Within RPBE//rev-vdW-DF2, the reaction MoO(Cp)* → MoO* + (Cp)* on Mo(111) (remark: this method puts whole depositions too far uphill) is found to have a reaction energy (each species adsorbed separately) of -0.23 eV. Within optB88-vdW//rev-vdW-DF2, the reaction CH2CHCC* → CHCHCC* + H* on Ru(10-15) (remark: not checked against measurements) is found to have a reaction energy (each species adsorbed separately) of 0.09 eV.